Calculated properties

We ran HSE06 hybrid DFT on Ni_Si in melt-quenched amorphous SiN1.333 (remark: this method missed its lab check in oxides; a learned potential made the glass; often inside a band) and found that its σ[ε_vert(-2→-3) − E_VBM] over sites is 0.26 eV.